Calculated properties

compound	system	method	remark	result
otherwise clean Si0.5Ge0.5(001)(2×1) of an unrelaxed epilayer lattice-locked to silicon, −2.0% biaxial strain	reaction CH2* → CH* + H* (decomposition of an adsorbed fragment; the group's H moves to a surface Si atom that is two bonds from its site) bridging the two atoms of one dimer (Si and Si), A = 2.36 nm² per surface cell	r2SCAN+rVV10	one random arrangement of the alloy	transition-state interatomic distance of the H–Si bond made in the reaction 1.73 Å; R(C-H) in the transition-state geometry, bond broken 1.79 Å; lower bound on the imaginary mode frequency at the first-order saddle point 1231 1/cm
clean Si(001)-(2×1) apart from the reaction site	reaction SiHCl* → SiCl* + H* (decomposition of an adsorbed fragment; the group's H moves to a surface Si atom that is two bonds from its site) bridging the two atoms of one dimer (Si and Si), A = 2.36 nm² per surface cell	r2SCAN+rVV10	-	transition-state interatomic distance of the H–Si bond made in the reaction 1.67 Å; R(Si-H) in the transition-state geometry, bond broken 1.98 Å; lower bound on the imaginary mode frequency at the first-order saddle point 834 1/cm